Simulation summary

Calculations on an O atom (of a hydroxyl; neighbours Ga at 1.84 Å (which has 4 O), Zn at 2.02 Å (5 O); H at 0.983 Å; 0.98 Å from the defect) at interstitial H (charge +1; as a hydroxyl; nearest metals Ga at 2.4 Å, Zn at 2.5 Å, In at 2.9 Å, Zn at 3.0 Å and Ga at 3.3 Å) in amorphous InGaZnO4 quenched at 3 K/ps (1 eV broadening applied, energy calibrant: measured ZnO peak) with LAK with a full core hole on r2SCAN geometries (remark: such values missed their lab check; a learned potential made the glass) yield a X-ray absorption onset E_onset at the O K edge (0.25 Mb criterion) of 533.94 eV, an O K-edge absorption centroid position in the 528–548 eV window of 539.57 eV, an O K-edge XAS peak position (1st of 2 peaks) of 536.9 eV and a position of the 2nd of 2 oxygen K-edge absorption peaks of 545.3 eV. Calculations on a random O atom in amorphous indium gallium zinc oxide with an atomic ratio of In:Ga:Zn = 2:3:1 (non-defective) with r2SCAN with a full core hole (remark: such values missed their lab check; a learned potential made the glass) yield a 64-site average of the O K-shell photoabsorption threshold Eth (0.25 Mb crossing, 1 eV smearing, calibrated to the experimental ZnO peak position) of 532.24 eV, a lower end of the range of oxygen K-edge onsets across 64 sites (defined at 0.25 Mb, 1 eV spectral broadening, energy axis calibrated with the measured ZnO peak) of 530.45 eV, a 64-site maximum of the O K-shell photoabsorption threshold Eth (0.25 Mb crossing, 1 eV smearing, calibrated to the experimental ZnO peak position) of 533.42 eV, a 1σ spread in the O K-edge onset energy across 64 sites of 0.51 eV, an O K-edge XANES onset at 0.25 Mb (mean of the 7 sites with 2 Ga and 1 Zn nearest neighbours, broadened by 1 eV, energy scale aligned to the measured ZnO peak) of 532.46 eV and an O K-edge XANES onset at 0.25 Mb (mean of the 3 sites with 2 Ga and 2 Zn nearest neighbours, broadened by 1 eV, energy scale aligned to the measured ZnO peak) of 532.76 eV.